| Formula | Case | Functional | Remark | Result |
|---|---|---|---|---|
| non-crystalline InGaZnO4 | In atom (bonded to 6 O; to 5 O without the defect; 3.70 Å from the defect) at an O vacancy holding one H (charge -1; as H on metal; the missing O was bonded to 1 In, 2 Ga and 1 Zn; nearest metals Ga at 1.8 Å, Ga at 2.1 Å, In at 2.3 Å, Zn at 2.4 Å and In at 3.7 Å) | r2SCAN | such values missed their lab check, which had only other elements; a learned potential made the glass; metals trap two of the electrons, and in HSE06 such forms are almost never as stable as charge +1 | ¹¹⁵In quadrupolar coupling constant C_Q -268 MHz; asymmetry parameter of the nuclear quadrupole interaction 0.49 |
| non-crystalline In2O3 | In atom (bonded to 6 O at 2.10 to 2.25 Å), defect-free, melt-quenched sample 4 | r2SCAN with semicore states | such values missed their lab check, which had only other elements; a learned potential made the glass | ¹¹⁵In quadrupolar coupling constant C_Q 134 MHz |
| amorphous oxide of In and Zn in the atomic ratio 1:3 | In atom (bonded to 5 O at 2.13 to 2.22 Å), defect-free, melt-quenched sample 1 | LAK on r2SCAN geometries | such values missed their lab check, which had only other elements; a learned potential made the glass | ¹¹⁵In quadrupolar coupling constant C_Q 203 MHz |
| amorphous phase of In-Ga-Zn-O with 4:1:1 cation stoichiometry | In atom (bonded to 6 O; 3.68 Å from the defect) at an O vacancy (charge 0; the missing O was bonded to 3 In and 1 Zn; nearest metals Zn at 1.9 Å, In at 2.0 Å, In at 2.1 Å, In at 2.3 Å and In at 3.7 Å) | r2SCAN | such values missed their lab check, which had only other elements; a learned potential made the glass; it may ionize in a larger cell | ¹¹⁵In quadrupolar coupling constant C_Q 106 MHz; asymmetry parameter of the nuclear quadrupole interaction 0.86 |
| amorphous In-Ga-Zn oxide (In:Ga:Zn = 10:1:1) | In atom (bonded to 6 O; 3.64 Å from the defect) at interstitial H (charge -1; as H on metal; nearest metals In at 1.9 Å, In at 2.2 Å, In at 2.6 Å, In at 3.2 Å and In at 3.3 Å) | r2SCAN | such values missed their lab check, which had only other elements; a learned potential made the glass; usually not the lowest form at this charge | ¹¹⁵In quadrupolar coupling constant C_Q 277 MHz; asymmetry parameter of the nuclear quadrupole interaction 0.70 |
| amorphous oxide of In and Ga in the atomic ratio 3:1 | In atom (bonded to 6 O; 3.07 Å from the defect) at an O vacancy (charge +2; the missing O was bonded to 4 In; nearest metals In at 2.4 Å, In at 2.5 Å, In at 2.6 Å, In at 3.1 Å and In at 3.2 Å) | LAK on r2SCAN geometries | such values missed their lab check, which had only other elements; a learned potential made the glass; includes a lasting rearrangement of the glass | ¹¹⁵In quadrupolar coupling constant C_Q 318 MHz |
| amorphous phase of In-Ga-Zn-O with 5:1:6 cation stoichiometry | In atom (neighbours O at 2.05, 2.12, 2.17, 2.17 and 2.20 Å; nearest metal Zn at 2.96 Å; 2.46 Å from the defect) at an O vacancy (charge +2; the missing O was bonded to 3 In; nearest metals In at 2.3 Å, In at 2.5 Å, In at 3.0 Å, In at 3.2 Å and In at 3.3 Å) | HSE06 on r2SCAN geometries | such values missed their lab check, which had only other elements; a learned potential made the glass; includes a lasting rearrangement of the glass; the sign means little, as η is near 1 | ¹¹⁵In quadrupolar coupling constant C_Q 324 MHz; asymmetry parameter of the nuclear quadrupole interaction 0.92 |
| amorphous In-Ga-Zn oxide (In:Ga:Zn = 1:1:2) | In atom (bonded to 5 O at 2.06 to 2.17 Å), defect-free, quenched sample 2 | HSE06 on r2SCAN geometries | such values missed their lab check, which had only other elements; a learned potential made the glass; the sign means little, as η is near 1 | ¹¹⁵In quadrupolar coupling constant C_Q 139 MHz |